Simulation summary

Task: estimate the r2SCAN meta-GGA result for a substitutional sodium atom (Na_Hf) in Hf in P63/mmc, hexagonal.
Answer: atomic magnetic moment of sodium 0 μB, relaxation volume ΔV_rel 1.2 Å3 and nearest Na–Hf separation 3.16 Å